Calculations on CClF3 [Cmc21] (at 8 GPa) with HSE06+D3 yield a longest distance from F to its first shell of neighbours of 1.330 Å and a change in volume of -29.98 %.
Calculations on MoN₂F₄ [P1̄] (+1.6% strain applied along the [100] axis) with r2SCAN+rVV10 yield a longest distance from F to its first shell of neighbours of 2.087 Å and a mean transverse strain of -0.514 %.